{"formula": "CoPd₃Ni₂Si₃", "sg": "#119", "xc": "SevenNet-l3i5 (machine-learned potential)", "cell volume per atom [Å³ per atom]": 14.4}